Crystal, Symmetry, Case, Method, Remark, Result
InP, F-43m, "Ga_In at the In core of the 90° Shockley partial dislocation, Burgers vector 1/6⟨112⟩, line along ⟨110⟩, glide plane (111), core structure: glide set, with the double-period reconstruction, one defect per 16.7 Å of line", dielectric-dependent r2SCAN hybrid on r2SCAN geometries, the same calculation in r2SCAN missed its lab check in Si, "defect–dislocation interaction energy at defect charge q = 0, with attraction counted as positive 0.17 eV"
water-induced rupture of the Ge–Ge bond in the model germanium cluster Ge(OH)3-GeH3 with the aid of H3PO4 in aqueous medium, -, "3 additional explicit water molecules, 1 M etchant, associative mechanism", ωB97M-V/C-PCM//B3LYP-D4, this method missed its lab check, "ΔG(I4) relative to reactants at infinite separation, bond broken, new group on the center, 25 °C 170.0 kJ/mol; G(product complex) − G(separated reactants) at 25 °C 32.4 kJ/mol"
SiO2 on a 4H-SiC(11-20) substrate, -, "Si atom (bonded to 2 O at 1.64 to 1.69 Å, 1 C at 1.86 Å and 1 Si at 2.48 Å; 1.5 Å from the defect's centre; 0.6 Å into the amorphous SiO2 from the interface) at an O vacancy (charge 0; 1.7 Å into the amorphous SiO2 from the interface) in a stack", PBEsol ΔSCF on HSE06 geometries, atoms' shifts narrowly missed their lab check; one small model of the interface; the frozen core made Si's shifts 12% too large in test molecules; includes this model's interface dipole, EB(Si 2p) − ⟨EB⟩(Si 2p inside defect-free 4H-SiC) 0.83 eV; initial-state part of ΔEB(Si 2p) w.r.t. the mean EB of interior sites in 4H-SiC with the defect absent 0.62 eV; final-state contribution to the Si 2p core-level shift relative to the mean line inside defect-free 4H-SiC 0.21 eV
HCOO adsorbed on Ru(10-15) precovered with 1.8 (Cp) per nm², -, 1.69 nm² cell, optB88-vdW//rev-vdW-DF2, the same calculation in rev-vdW-DF2 missed its lab check on clean surfaces; the clean surface's cell may differ in width, ΔE_ads relative to the clean surface (positive = weaker adsorption) -0.17 eV
Si, -, "Ga_Si–Mn_i complex, charge +1, spin 5/2, about C3v symmetry, nucleus: Si with 4 Si at 2.34 to 2.36 Å, 4.86 Å from the atom with the most spin, mean of 3 alike", HSE06 hybrid DFT, the isotropic part lacks core polarization, ²⁹Si A-tensor principal component of least magnitude -3.15 MHz; middle principal silicon-29 HFC value by magnitude -3.16 MHz; largest-magnitude principal value of the ²⁹Si hyperfine tensor -5.41 MHz
AlGa7As8, F-43m, "W_Al center, alloy with ordered site occupancies", HSE06 hybrid DFT, "spin-orbit coupling matters here, and is left out; less sure for a partly filled d or f shell; a charge may not be stable", (0/-1) thermodynamic transition level above the valence band edge 1.39 eV; (0/-1) thermodynamic transition level below the conduction band edge 0.09 eV
a-In-Ga-O (cation ratio In:Ga = 3:1), -, "Ga atom (bonded to 5 O at 1.85 to 2.05 Å), pristine, quenched model 5", LAK on r2SCAN geometries, "such values missed their lab check; a learned potential made the glass; the sign means little, as η is near 1", ⁷¹Ga quadrupole coupling C_Q (eQV_zz/h) 6.2 MHz
SiC, P63mc, "P on C's site at the C core of the basal 90° Shockley partial, 4H polytype, Burgers vector 1/3⟨1-100⟩, line along ⟨11-20⟩, glide plane (0001), core structure: glide set, with the single-period reconstruction, one defect per 12.3 Å of line", HSE06 on r2SCAN geometries, not checked against measurements, "lowest-formation-energy charge state in the dislocation core, EF at midgap 1 e; most stable charge state in the bulk with the Fermi level at mid-gap 1 e; (+1/-1) transition level above the bulk valence band maximum for the defect at the dislocation core 2.30 eV"
decomposition of ScCl3* to ScCl2* + Cl* over Al/Sc-terminated Al3Sc(111) in the presence of coadsorbed CH3 (8.6 nm⁻²), -, periodic surface cell of 1.16 square nanometres, optB88-vdW//rev-vdW-DF2, "the same calculation in rev-vdW-DF2 missed its lab check on clean surfaces' barriers; the layer rearranges into a higher form than its reference, and a lower one may exist; only an estimate, as no saddle converged", activation barrier relative to the adsorbed reactant 1.75 eV
rutile GeO2, P42/mnm, "Fe on Ge's site, in its lowest form at each charge", DD-r2SCAN, not checked against measurements, "trace of the relaxation volume tensor for q = +1, EF at the VBM -0.3 Å^3; relaxation volume (charge state +1, electron reservoir at the CBM) 8.0 Å^3"
"S-substituted BAs (F-43m, As-site dopant fraction 3.12%, dopant concentration 1.1×10²¹ cm⁻³)", -, "regularly spaced neutral dopants, constrained to the pristine r2SCAN cell, no SO coupling", r2SCAN meta-GGA, not checked against measurements, ΔE of the lowest split CBM level (doped minus undoped) -0.112 eV; unfolded spectral weight of the lowest component of the split conduction band minimum 87 %; doping-induced energy shift of the second level from the bottom of the split CB edge manifold -0.051 eV; spectral weight of the second-lowest level of the split conduction band edge 9 %
a-In-Ga-O (cation ratio In:Ga = 2:1), -, "In atom (bonded to 6 O at 2.08 to 2.38 Å), pristine, quenched model 7", r2SCAN with semicore states, "such values missed their lab check, which had only other elements; a learned potential made the glass", C_Q (e²qQ/h) of ¹¹⁵In 287 MHz
gaseous YMe2, -, name: dimethylyttrium, binary-encounter-Bethe (BEB) theory on G0W0 levels//ωB97X-D3(BJ), not checked against measurements, total ionisation cross section σ_ion for 8 eV electrons 0.810 Å²; total ionisation cross section σ_ion for 10 eV electrons 1.80 Å²; total ionisation cross section σ_ion for 12 eV electrons 2.98 Å²; total ionisation cross section σ_ion for 15 eV electrons 4.95 Å²; total ionisation cross section σ_ion for 20 eV electrons 7.83 Å²; total ionisation cross section σ_ion for 30 eV electrons 11.1 Å²
tetragonal BaTiO3 with Mg replacing Ti at the 180° domain wall on (100), -, "pseudomorphic to SrTiO3, q = -2, defect coordinates (0.5, 0.5, 0.5) referred to the non-polar parent structure, defect coverage of one per 65 Å² of wall, planar wall displacement", r2SCAN on r2SCAN+rVV10 geometries, "not checked against measurements; the defect partly reverses its neighbours; uncorrected for its images' field, which can attract the wall", "energy barrier for the domain wall to step through the defect in the easier direction 0.128 eV; Ea for the wall step through the defect, harder direction 0.128 eV; highest overall energy barrier for domain-wall motion past the defect in the easier direction 0.370 eV; overall activation energy for the domain wall to cross the defect, harder direction 0.370 eV"
amorphous Ga2O3 (a-Ga2O3), -, "O atom (bonded to 3 Ga; 2.56 Å from the defect) at an O vacancy holding one H (charge -1; as H on metal; the missing O was bonded to 3 Ga; nearest metals Ga at 1.9 Å, Ga at 1.9 Å, Ga at 2.0 Å, Ga at 2.6 Å and Ga at 3.2 Å)", r2SCAN meta-GGA, such values missed their lab check; a learned potential made the glass; metals trap two of the electrons, nuclear quadrupole coupling constant C_Q of ¹⁷O 6.51 MHz; quadrupolar asymmetry parameter ηQ 0.38
"gas-phase oxidative addition of Si2H6 to Ir(Me-amd)(CO)2, giving Ir(Me-amd)(SiH3)2(CO)2", -, "Me-amd: N,N'-dimethylacetamidinate", PBE0-D3(BJ)//ωB97X-D3(BJ), the same calculation in ωB97M-V missed its lab check on activation energies, "Δ‡H at 298 K (singlet PES, referenced to separated reactants) 31.9 kJ/mol"